Calculated properties

compound, space group, theory, result
rhombohedral Rb₄La₃BiS₈, R3̄m, r2SCAN+rVV10, in-plane (ab) electron effective mass 0.83 m_e; c-axis electron effective mass 0.75 m_e
monoclinic C₁₁H₁₃F₃O₇, P2₁, r2SCAN+rVV10, electron effective mass perpendicular to the bc plane 2.7 m_e; electron effective mass along b 2.8 m_e; c-axis electron effective mass 7.6 m_e
Ca2MgIrO6, C2/m, DFT-r2SCAN, electron effective mass perpendicular to the bc plane 0.81 m_e; c-axis electron effective mass 1.5 m_e; electron effective mass along b 1.5 m_e
monoclinic C₁₀H₈O₆Zn, C2/c, r2SCAN+rVV10, electron effective mass along the a axis 2.1 m_e; electron effective mass along b 8.2 m_e; electron effective mass perpendicular to the ab plane 18 m_e
triclinic C₂₂H₃₂N₂NiO₁₀, P1, r2SCAN+rVV10, electron effective mass along the a axis 13 m_e
monoclinic C₂I₂F₄, P2₁/c, r2SCAN+rVV10, me* at 15° from the (100) plane normal 0.67 m_e; electron effective mass along b 1.1 m_e; electron effective mass in a direction tilted 15 degrees from the c axis 15 m_e
monoclinic Ca₃SbP, C2/m, r2SCAN+rVV10, me* (13° from c*) 0.43 m_e; electron effective mass along b 0.70 m_e; electron mass 13° off the a-axis 0.75 m_e
monoclinic BaAg₂ZnF₆, P2₁/c, DFT-r2SCAN, electron effective mass along b 0.48 m_e; electron mass 13° off the a-axis 0.50 m_e; me* (13° from c*) 0.52 m_e
ZnTiW(PO4)3, R3c, r2SCAN+U, c-axis electron effective mass 43 m_e
rhombohedral La₂GeTe, R3m, r2SCAN+rVV10, in-plane (ab) electron effective mass 0.17 m_e; c-axis electron effective mass 0.41 m_e
Ac3CuAl2O9, P-3m1, DFT-r2SCAN, in-plane (ab) electron effective mass 1.8 m_e; c-axis electron effective mass 2.2 m_e
trigonal Sr₃ZrTi₂O₉, P3̄m1, DFT-r2SCAN, in-plane (ab) electron effective mass 0.74 m_e; c-axis electron effective mass 0.76 m_e
KNiGa2(PO4)3·2H2O, C2/c, r2SCAN+U, electron m* at 4° relative to [101̄] 37 m_e
trigonal TlBiMnBr₆, P3̄1c, r2SCAN+U+rVV10, in-plane (ab) electron effective mass 0.97 m_e; c-axis electron effective mass 1.2 m_e
orthorhombic YMnInTe₃, Cmcm, r2SCAN+rVV10, c-axis electron effective mass 0.92 m_e; electron effective mass along b 1.6 m_e; electron effective mass along the a axis 1.9 m_e
KAgBr4, C2/c, r2SCAN+rVV10, electron m* at 3° relative to [101̄] 3.2 m_e; electron m* at 14° relative to [101] 6.3 m_e; electron effective mass along b 6.6 m_e